With HSE06, we obtain for TlVCl3 in P63/mmc a calculated band-gap energy of 3.48 eV. With the study of doping limits (r2SCAN, against HSE06's band edges), we obtain for orthorhombic Bi₂GeO₅ in #36 a CBM energy minus n-type Fermi-level pinning energy of 0.67 eV.